zinc-blende AlAs, aluminum-site tungsten, in the growth that favours it most, with chemical potentials relative to the elements of 0 eV for W and -1.09 eV for Al / r2SCAN with HSE06 band edges (remark: not checked against measurements) / formation energy at the VBM for charge state +3: 2.13 eV / formation energy at the VBM for charge state +2: 1.74 eV / formation energy at the VBM for charge state +1: 1.69 eV / formation energy at the VBM for charge state 0: 3.17 eV / formation energy at the VBM for charge state -1: 5.23 eV / ΔHf (EF = E_VBM + Eg/2): 2.73 eV
gas-phase dissociative electron attachment e⁻ + GeMe3Cl → GeMe2Cl⁻ + CH3 / PBE0-D3(BJ)//ωB97X-D3(BJ) (remark: not checked against measurements) / thermochemical reaction threshold ΔE(0 K): 1.41 eV
gas-phase reaction InCl2(SMe) → InCl2 + SMe / a collision-limit estimate on ωB97M-V//PBE0-D3(BJ) (remark: not checked against measurements) / common logarithm of an upper bound on the high-pressure-limit rate constant in s⁻¹ at 200 °C: -11.6 / common logarithm of an upper bound on the high-pressure-limit rate constant in s⁻¹ at 300 °C: -6.4 / common logarithm of an upper bound on the high-pressure-limit rate constant in s⁻¹ at 400 °C: -2.7
MeNH2 adsorbed on bare Si(100), with buckled dimers (p(2×2)), coverage 0.85 per nm², intact / ωB97M-V//r2SCAN+rVV10 (remark: the same calculation in r2SCAN+rVV10 missed its lab check) / adsorption energy (negative if bound): -2.03 eV
aqueous cleavage of the Si-O bond of Si(OH)3-OSiH3 (a cluster model of SiO2) by water (helped by NH4⁺), 3 further explicit waters, etchant at 1 mol/L, associative path / ωB97M-V/SMD//B3LYP-D4 (remark: this method missed its lab check) / electronic energy of the product complex relative to the isolated reactants: -37.0 kJ mol⁻¹
AlCl3 on pristine rutile-type TiO2(110), coverage 0.87 per nm², intact / ωB97M-V//r2SCAN+rVV10 (remark: not checked against measurements; depends on the slab's thickness; counts from the monomer, though the vapour can be largely dimers) / adsorption energy (negative if bound): -2.62 eV
AlN(10-10) passivated with one NH2 group on every outermost Al and one H atom on every outermost N, band of the antisymmetric N-H stretch of NH2 bonded to Al (one mode per cell) at the reacting site after the step N-H* + Hf(NEtMe)4 → N-Hf(NEtMe)3* + HNEtMe, 0.9 nm² cell / rev-vdW-DF2 (remark: not checked against measurements; the product may have lower forms) / IIR per cell (E ⊥ surface): 0.5 km/mol
reaction Rh(acac)(cod)* → Rh(cod)* + acac* on Rh(111), acac: acetylacetonate, cod: 1,5-cyclooctadiene / harmonic transition-state theory on RPBE//rev-vdW-DF2 / 300 °C reverse rate constant per site at unit coverages, log10(k/s⁻¹): 8.4 / common logarithm of the reaction probability per molecule striking the surface from the gas at 300 °C: -11.4
gas-phase fragmentation of the Rh(CO)(PF3)⁻ anion to Rh(CO)⁻ and neutral PF3 / ωB97M-V//ωB97X-D3(BJ) (remark: not checked against measurements; unsure, as CCSD(T) disagrees) / dissociation energy D_0: 2.59 eV
sapphire (Al2O3), pair made of the hydrogen interstitial and the hydrogen interstitial, charge -1, spin 1/2, about C1 symmetry, nucleus: O with 4 Al at 1.86 to 1.99 Å and 1 H at 2.02 Å, 2.02 Å from the atom with the most spin / HSE06 (remark: this charge is never the stable one) / smallest-magnitude principal value of the ¹⁷O hyperfine tensor: -30.0 MHz / principal component of A(¹⁷O) with the second-largest magnitude: -30.1 MHz / oxygen-17 hyperfine interaction tensor eigenvalue farthest from zero: -58.5 MHz / core contribution to the ¹⁷O Fermi contact term: 7.01 MHz
tantalum nitride (Ta4N3) in I4/mmm, Ni impurity, an ordered alloy, rich limits set by the pure elements or spontaneous vacancies, ignoring other compounds / r2SCAN (remark: this method missed its lab check) / equilibrium Ea for Ta-vacancy-assisted diffusion from the ground-state site, Ta-rich: 4.29 eV / equilibrium activation energy for diffusion by the Ta vacancy mechanism, relative to its most stable site (N-rich limit): 4.01 eV
amorphous In-Ga-Zn-O (In:Ga:Zn = 1:1:2), In atom (with a share of the trapped electrons; neighbours O at 2.17, 2.19, 2.23 and 2.28 Å; nearest metal Zn at 2.66 Å; 1.89 Å from the defect) at an O vacancy (charge 0; the missing O was bonded to 1 In, 1 Ga and 2 Zn; nearest metals Zn at 1.6 Å, In at 1.9 Å, Zn at 2.3 Å, Ga at 2.5 Å and Zn at 3.2 Å) / r2SCAN ΔSCF (remark: not checked against measurements; a learned potential made the glass; it may ionize in a larger cell; includes a lasting rearrangement of the glass) / In 3d BE shift vs. mean In BE of the defect-free film: -0.55 eV
bare CoSi2(111), ending in a Si-Co-Si trilayer, surface Co atom (bonded to 7 Si, and to Si of the adsorbate; 0.4 Å below the adsorbate-free surface's top heavy atom) beside reacted SiH(NMe2)3 (split into C6H18N3Si (on Co and Si) and H (on Co)), coverage 0.91 per nm² / r2SCAN ΔSCF on r2SCAN+rVV10 geometries (remark: its lab check passed, but had no case like this; other products may be lower) / ΔBE(Co 2p3/2) vs. the substrate peak: 0.34 eV / Co 2p3/2 initial-state shift vs. the substrate line: 0.35 eV / final-state contribution to the Co 2p3/2 core-level shift relative to the substrate peak: -0.01 eV
CH3O overlayer on Ru(10-15), 1.35 nm² cell / optB88-vdW//rev-vdW-DF2 (remark: at best metastable in rev-vdW-DF2; a forced packing, past saturation) / average formation energy ΔE_form per adsorbed species at 12.6 adsorbates/nm², with gaseous CH4, H2O and H2 as references: 1.18 eV
Si–O bond cleavage in Si(OSiH3)(OH)2-OSiH3 (a cluster model of SiO2) by NH3 in aqueous solution, 3 further explicit waters, etchant at 1 mol/L, an alternative to the lowest path found, associative path / ωB97M-V/C-PCM//B3LYP-D4 (remark: this method missed its lab check) / largest free energy barrier at 25 °C measured from the reactants or any preceding minimum: 124.8 kJ mol⁻¹
methylated amorphous SiO2 with 2.8 × 10¹⁴ Si-CH3/cm² and 1.4 × 10¹⁴ OH/cm² (SiOCH model), reaction C3H9Si* + H2 → C3H10Si + H* at a full inhibitor layer of hexamethyldisilazane (bound by SiMe3(NHSiMe3) + H* → SiC3H9* + SiC3H11N; 0.7 per nm²), 1.45 nm² cell / r2SCAN+rVV10 (remark: one patch of a glass that a learned potential made; the slab may have a lower form) / length of the H-O bond created by the reaction, measured in the product: 0.96 angstrom
HfSiSe in P4/nmm, r2SCAN structure / HSE06 / ballistic conductance per unit area across the (001) plane: 0.0761 ×10¹⁵ S/m² / ballistic conductance per unit area across the (100) plane: 0.300 ×10¹⁵ S/m² / ballistic conductance per unit area across the (110) plane: 0.272 ×10¹⁵ S/m² / ballistic conductance per unit area across the (101) plane: 0.284 ×10¹⁵ S/m² / ballistic conductance per unit area across the (111) plane: 0.265 ×10¹⁵ S/m²
BH2Cl* dissociation to BHCl* + H* at the (321) surface of molybdenum / harmonic transition-state theory on RPBE//rev-vdW-DF2 (remark: further bonds break past the saddle) / log10(k1/s⁻¹), forward step, T = 200 °C: 10.6 / log10(k1/s⁻¹), forward step, T = 300 °C: 11.1 / log10(k1/s⁻¹), forward step, T = 400 °C: 11.5 / 300 °C reverse rate constant per site at unit coverages, log10(k/s⁻¹): 8.3 / common logarithm of the reaction probability per molecule striking the surface from the gas at 300 °C: 0.0
the aqueous reaction H3PO4 + H12N4O2Si4 (SMILES O[Si]1(O)N[SiH2]N[SiH2]N[SiH2]N1) → Si(OH)2(OP(O)(OH)2)(NHSiH2NHSiH2NHSiH2NH2), undissociated molecules at 1 mol/L in pure water, no explicit solvent / ωB97M-V/SMD//B3LYP-D4 (remark: checked against only a few measurements) / Gibbs free energy of reaction at 25 °C: -54.1 kJ mol⁻¹ / electronic reaction energy ΔE: -121.4 kJ mol⁻¹
sodium lutetium palladium oxide (NaLuPd6O8) in Pm-3, r2SCAN structure / r2SCAN + SOC + Boltzmann transport with a constant mean free path (remark: the same calculation in r2SCAN missed its lab check; it has a gap, or nearly one, in some functional, so may be no metal) / ordinary Hall effect (OHE) coefficient at 295 K (weak field, negative for electrons): 5.59 ×10⁻¹⁰ m³/C
gaseous BH3(CO)⁺, doublet, rearranged, cation of: carbonyltrihydridoboron / ωB97X-D3(BJ) / net Hirshfeld charge on the B atom: 0.22 e / minimum Hirshfeld charge on a single H atom: 0.03 e / maximum Hirshfeld partial charge among the H atoms: 0.17 e / Hirshfeld atomic spin population of boron: 0.51 / lowest spin population on an individual hydrogen atom from Hirshfeld analysis: 0.02 / most positive spin population of an individual hydrogen atom from Hirshfeld analysis: 0.12
a-HfO2 surface, F surface density 6.7 nm⁻², reaction Hf(acac)3* + F* + Hacac(g) → Hf(acac)4* + HF(g) at a top Hf atom (originally bonded to 5 F and 1 O), 1.19 nm² cell / HSE06-D3(BJ)//r2SCAN+rVV10 (remark: not checked against measurements; a state may be metastable; crowded by its periodic images; one patch of a glass that a learned potential made; the surface is metastable, as it has a lower form) / energy change on ligand uptake: 0.16 eV
gaseous Zr(NMe2)4(PMe3) / PBE0-D3(BJ) / Zr-L bond length (L bound through N): 2.076 angstrom / Zr-L bond length (L bound through P): 2.940 angstrom / IAO partial charge of the central Zr atom: 1.32 e / Bader partial charge on the Zr centre: 2.40 e
amorphous InGaZnO4 (cooled at 270 K/ps), In atom (with a share of the trapped electrons; neighbours O at 2.10, 2.11, 2.12 and 2.51 Å; nearest metal Ga at 2.76 Å; 1.8 Å from the defect) at an O vacancy (charge 0; the missing O was bonded to 1 In, 1 Ga and 2 Zn; nearest metals Ga at 1.7 Å, In at 1.8 Å, Zn at 2.5 Å, Zn at 2.6 Å and Ga at 3.4 Å) / r2SCAN (remark: not checked against measurements; a learned potential made the glass; with the core hole its sign may differ) / initial-state contribution to the In 1s binding energy shift from the average over In atoms in the defect-free film: 0.07 eV / ΔEB(In 1s, initial state) with respect to the same site in the defect-free cell: 0.06 eV
Ir in Fm-3m, pair of Al atoms, each substituting for Ir,, 108-site supercell, 4.72 Å apart, on lattice sites 4.72 Å apart, sharing 2 host neighbours / r2SCAN / relaxation volume difference ΔΩ_rel (pair minus sum of isolated defects): 0.0 Å^3 / greatest distance moved by a host atom: 0.02 angstrom / net Bader charge of aluminum: 2.23 e / shortest aluminum-iridium distance: 2.71 angstrom / distance of the aluminum atom from its nominal lattice position: 0.00 angstrom
amorphous In-Zn oxide (In:Zn = 1:1), O atom (bonded to 3 In; 2.66 Å from the defect) at an O vacancy (charge 0; the missing O was bonded to 2 In and 2 Zn; nearest metals Zn at 1.6 Å, In at 2.0 Å, Zn at 2.1 Å, In at 2.3 Å and Zn at 3.4 Å) / r2SCAN (remark: not checked against measurements; a learned potential made the glass; it may ionize in a larger cell; with the core hole its sign may differ) / initial-state contribution to the O 1s binding energy shift from the average over O atoms in the defect-free film: -0.09 eV / ΔEB(O 1s, initial state) with respect to the same site in the defect-free cell: 0.25 eV
a-GaZnO (Ga:Zn = 5:1), O atom (neighbours Ga at 1.84 Å (which has 3 O), Zn at 1.87 Å (4 O), Ga at 1.94 Å (5 O); 2.63 Å from the defect) at an O vacancy (charge +1; the missing O was bonded to 2 Ga and 1 Zn; nearest metals Ga at 1.6 Å, Zn at 2.0 Å, Ga at 2.5 Å, Ga at 2.8 Å and Ga at 3.2 Å) / LAK on r2SCAN geometries (remark: not checked against measurements; a learned potential made the glass; this form is never the stable one in HSE06) / oxygen-17 isotropic hyperfine coupling (HFC): -76.9 MHz / ¹⁷O hyperfine principal value (smallest in magnitude): -67.0 MHz / principal value of A(¹⁷O) with the second-largest magnitude: -67.8 MHz / ¹⁷O HFC tensor principal value of greatest magnitude: -95.8 MHz
surface-bound Ta(CH3)3Cl2 on silicon-terminated TaSi2(10-12) / rev-vdW-DF2 / d_min(Ta–Si), adsorbate Ta to surface Si: 2.49 angstrom / nearest-neighbour distance from adsorbate Ta to surface Ta: 3.27 angstrom / d_min(C–Si), adsorbate C to surface Si: 1.96 angstrom / d_min(C–Ta), adsorbate C to surface Ta: 2.68 angstrom / d_min(H–Ta), adsorbate H to surface Ta: 2.10 angstrom / d_min(Cl–Ta), adsorbate Cl to surface Ta: 2.55 angstrom
ZnO (wurtzite), Li content 4.17% and In content 4.17% of cation sites, stress-free, one quasi-random Zn44Li2In2O48 cell / HSE06 (remark: not checked against measurements) / longitudinal bulk acoustic wave velocity along the c axis, open circuit: 6.26 km s⁻¹
an α-In2Se3-type monolayer of In2S3, at +1% biaxial strain, relaxed from a polar start, fourfold metal below and sixfold above / r2SCAN+rVV10 (remark: not checked against measurements) / minimum In–S distance for 4-fold coordinated In: 2.38 angstrom / maximum In-S distance for In with 4 neighbors: 2.52 angstrom / minimum In–S distance for 6-fold coordinated In: 2.55 angstrom / maximum In-S distance for In with 6 neighbors: 2.78 angstrom
aqueous cleavage of the Si-H bond of Si(SiH3)3-H (a cluster model of silicon) by HF with H3O⁺, 3 further explicit waters, etchant at 1 mol/L, its parts already together, direct path with no adduct / ωB97M-V/C-PCM//B3LYP-D4 (remark: this method missed its lab check; the change with temperature is unreliable) / common logarithm of the transition-state theory (TST) rate per bond per second with 1 molar pre-associated etchant at 80 °C: -7.7
amorphous In-Ga-Zn-O (In:Ga:Zn = 1:3:2), O atom (bonded to 2 Ga and 2 Zn; 3.27 Å from the defect) at an O vacancy holding one H (charge -1; as H on metal; the missing O was bonded to 2 Ga and 1 Zn; nearest metals Zn at 1.2 Å, Ga at 1.8 Å, Ga at 2.2 Å, Zn at 3.1 Å and Zn at 3.6 Å) / r2SCAN (remark: not checked against measurements; a learned potential made the glass; metals trap two of the electrons, and in HSE06 such forms are almost never as stable as charge +1; includes a lasting rearrangement of the glass; without the cell's charged background, about 0.2 eV higher per unit of positive charge; with the core hole its sign may differ) / initial-state contribution to the O 1s binding energy shift from the average over O atoms in the defect-free film: 0.24 eV / ΔEB(O 1s, initial state) with respect to the same site in the defect-free cell: -0.25 eV